c-boron arsenide, neutral interstitial As (As$_{i}$), simulation box of 32 atoms
functional: DFT (PBEsol)
remark: doubtful: the moment doesn't fit the electron count, so bands are partly filled on this k-mesh
M$_{tot}$ per cell: 0.777 Bohr magnetons
highest spin moment of any atom: 0.087 Bohr magnetons

InHF$_{2}$ [P4/mmm], O substituting for F (OF), x_O = 25%
functional: SCAN
M$_{tot}$ per cell: 1 Bohr magnetons
highest spin moment of any atom: 0.550 Bohr magnetons

Sr3In6PbAs5 [P31m], close pair
functional: DFT (r2SCAN)
remark: doubtful
M$_{tot}$ per cell: 0.445 Bohr magnetons
highest spin moment of any atom: 0.054 Bohr magnetons
pair interaction energy (negative = attractive): -0.116 eV

lanthanum gallate [Imma], Ti substituting for La (TiLa), site fraction 1/6
functional: DFT (PBEsol)
M$_{tot}$ per cell: 1 Bohr magnetons
highest spin moment of any atom: 0.665 Bohr magnetons

NbCoSn [I-4m2], Pt substituting for Co, under -1.5% of biaxial strain in the (001) plane, 1 in 8
functional: WC
remark: doubtful
M$_{tot}$ per cell: 0.472 Bohr magnetons
highest spin moment of any atom: 0.066 Bohr magnetons

ordered SrHf$_{0.5}$Zr$_{0.5}$O$_{3}$ [I4/m], N substituting for O (NO) (2-fold site), site fraction 1/18
functional: r2SCAN+D3(BJ)
M$_{tot}$ per cell: 1 Bohr magnetons
highest spin moment of any atom: 0.634 Bohr magnetons

ordered Mg$_{0.8}$Zn$_{0.2}$O [R$\bar{3}$m], F substituting for O (FO) (site 3 of 3), site fraction 1/20
functional: r2SCAN0
remark: doubtful
M$_{tot}$ per cell: 0.500 Bohr magnetons
highest spin moment of any atom: 0.049 Bohr magnetons

ordered LiTa$_{0.5}$Nb$_{0.5}$O$_{3}$ [R3], W substituting for Ta (WTa), site fraction 1/4
functional: DFT-LDA
remark: doubtful
M$_{tot}$ per cell: 0.329 Bohr magnetons
highest spin moment of any atom: 0.132 Bohr magnetons

elpasolite (dipotassium sodium hexafluoroaluminate), neutral K vacancy (VK), simulation box of 40 atoms
functional: DFT-LDA
M$_{tot}$ per cell: 0.974 Bohr magnetons
highest spin moment of any atom: 0.044 Bohr magnetons

ordered MoS$_{1.5}$Te$_{0.5}$ [P3m1], As substituting for Te (AsTe), site fraction 1/4
functional: PBE0
remark: doubtful
M$_{tot}$ per cell: 0.500 Bohr magnetons
highest spin moment of any atom: 0.082 Bohr magnetons

sodium hydrogen sulfide [P2$_{1}$/m], neutral Na vacancy (VNa), simulation box of 36 atoms
functional: WC
remark: doubtful: the moment doesn't fit the electron count, so bands are partly filled on this k-mesh
M$_{tot}$ per cell: 0.611 Bohr magnetons
highest spin moment of any atom: 0.083 Bohr magnetons

sinoite (disilicon dinitride oxide), Cl substituting for O (ClO), site fraction 1/6
functional: DFT (PBEsol)
M$_{tot}$ per cell: 1 Bohr magnetons
highest spin moment of any atom: 0.157 Bohr magnetons

LuAl3O6 [R3], neutral Lu vacancy, 40-atom cell
functional: WC
M$_{tot}$ per cell: 3 Bohr magnetons
highest spin moment of any atom: 0.430 Bohr magnetons

HfGeTi$_{2}$O$_{8}$ [P3], N substituting for O (NO) (next to 1 Hf and 1 Ti), x_N = 4.17%
functional: DFT (PBEsol)
M$_{tot}$ per cell: 1 Bohr magnetons
highest spin moment of any atom: 0.548 Bohr magnetons

antifluorite lithium sulfide, Cd substituting for Li (CdLi), site fraction 1/32
functional: SCAN
M$_{tot}$ per cell: 1 Bohr magnetons
highest spin moment of any atom: 0.181 Bohr magnetons

K2PtBr4 [P4/mmm], neutral Pt vacancy, under +2.4% of biaxial strain in the (001) plane (on the ordered crystal's own axes), 28-atom cell
functional: DFT (r2SCAN)
remark: doubtful: the moment doesn't fit the electron count, so bands are partly filled on this k-mesh
M$_{tot}$ per cell: 0.679 Bohr magnetons
highest spin moment of any atom: 0.114 Bohr magnetons

InAlN2 [P3m1], neutral H interstitial, 36-atom cell
functional: WC
remark: doubtful
M$_{tot}$ per cell: 0.115 Bohr magnetons
highest spin moment of any atom: 0.027 Bohr magnetons

InGa3Te2Se2 [P3m1], As substituting for Se (site 1 of 2), 25% As
functional: DFT-LDA
remark: doubtful
M$_{tot}$ per cell: 0.001 Bohr magnetons
highest spin moment of any atom: 0.000 Bohr magnetons

Ga$_{4}$AsN$_{3}$ [P$\bar{4}$3m], Ge substituting for Ga (GeGa), site fraction 1/16
functional: DFT (PBEsol)
remark: doubtful
M$_{tot}$ per cell: 0.224 Bohr magnetons
highest spin moment of any atom: 0.006 Bohr magnetons

ordered Mg$_{0.5}$Hg$_{0.25}$Zn$_{0.25}$O [Amm2], neutral Mg vacancy (VMg), simulation box of 32 atoms
functional: DFT (PBE)
M$_{tot}$ per cell: 2 Bohr magnetons
highest spin moment of any atom: 0.300 Bohr magnetons

Hf3TiS4Se4 [P3m1], neutral Se vacancy (site 1 of 4), 48-atom cell
functional: DFT (r2SCAN)
remark: doubtful: the moment doesn't fit the electron count, so bands are partly filled on this k-mesh
M$_{tot}$ per cell: 1.352 Bohr magnetons
highest spin moment of any atom: 0.122 Bohr magnetons

GaBNP [Pmn21], Mn substituting for B, 1 in 8
functional: DFT (r2SCAN)
M$_{tot}$ per cell: 4 Bohr magnetons

α-PbF2 [Pnma], Bi substituting for Pb, 1 in 8
functional: HSE03
remark: doubtful
M$_{tot}$ per cell: 0.041 Bohr magnetons
highest spin moment of any atom: 0.011 Bohr magnetons

ordered BaHf$_{0.5}$Zr$_{0.5}$O$_{3}$ [P4/mmm], Nb substituting for Hf (NbHf), site fraction 1/4
functional: DFT (PBEsol)
remark: doubtful
M$_{tot}$ per cell: 0.259 Bohr magnetons
highest spin moment of any atom: 0.066 Bohr magnetons

yttrium indium vanadium oxide (YInV$_{2}$O$_{8}$) [I$\bar{4}$], neutral vanadium vacancy (Vac$_{V}$) (site 2 of 2), simulation box of 24 atoms
functional: PBEsol+U
M$_{tot}$ per cell: 5 Bohr magnetons
highest spin moment of any atom: 0.958 Bohr magnetons

manganese zinc telluride (MnZn$_{2}$Te$_{3}$) [Cm], Cl substituting for Te (ClTe) (next to 2 Mn and 2 Zn), site fraction 1/18
functional: DFT (PBE)
remark: doubtful
M$_{tot}$ per cell: 0.009 Bohr magnetons
highest spin moment of any atom: 4.104 Bohr magnetons

Cd3Hg3S2Se4 [P3m1], neutral Hg vacancy (site 2 of 3), 36-atom cell
functional: DFT-LDA
remark: doubtful
M$_{tot}$ per cell: 0.450 Bohr magnetons
highest spin moment of any atom: 0.090 Bohr magnetons

chalcopyrite copper gallium diselenide, Ni substituting for Cu (NiCu), site fraction 1/8
functional: BLYP
M$_{tot}$ per cell: 1.074 Bohr magnetons
highest spin moment of any atom: 0.776 Bohr magnetons

K$_{3}$Ca$_{2}$SbO$_{6}$ [Fddd], neutral K vacancy (VK) (site 2 of 2), simulation box of 24 atoms
functional: DFT (PBEsol)
M$_{tot}$ per cell: 0.999 Bohr magnetons
highest spin moment of any atom: 0.137 Bohr magnetons

rock-salt strontium sulfide, neutral Sr vacancy (VSr), simulation box of 32 atoms
functional: DFT (PBE)
remark: doubtful: the moment doesn't fit the electron count, so bands are partly filled on this k-mesh
M$_{tot}$ per cell: 1.777 Bohr magnetons
highest spin moment of any atom: 0.110 Bohr magnetons

ordered MoS$_{0.5}$Se$_{1.5}$ [P3m1], vanadium substituting for Mo (next to 6 Se), site fraction 1/8
functional: DFT-LDA
remark: doubtful
M$_{tot}$ per cell: 0.001 Bohr magnetons
highest spin moment of any atom: 0.000 Bohr magnetons

gallium scandium aluminum oxide (GaScAl$_{2}$O$_{6}$) [R3], neutral Al vacancy (VAl) (site 2 of 2), simulation box of 40 atoms
functional: DFT (PBE)
M$_{tot}$ per cell: 3.001 Bohr magnetons
highest spin moment of any atom: 0.270 Bohr magnetons